Simulation summary

Within r2SCAN+rVV10, TiCr2Tl2Se6 (space group C2/m) is found to have a magnitude of the spin contribution to the chromium magnetic moment in the presence of SOC of 2.90 μ_B and a total spin moment M_spin with spin–orbit coupling (SOC) of 6.00 μB per formula unit.
Within r2SCAN meta-GGA, RhFeV4 (space group P4/mmm) is found to have a formation energy per atom of -0.21 eV atom⁻¹.